Computed values

Within RPBE//r²SCAN+rVV10, the etch step (*O)2Si(OH)2 + H2O(g) → (*O)Si(OH)3 + *OH (H2O breaking the Si-O back bond) on α-quartz SiO2(0001) with a geminal silanol density of 9.7 × 10^14 OH/cm² (1.44 nm² cell) (remark: r2SCAN+rVV10 missed its lab check on barriers) is found to have an activation barrier (from the adsorbed state) of 2.07 eV, a transition-state energy (relative to the separated reactants) of 1.85 eV and a reverse barrier of 1.20 eV.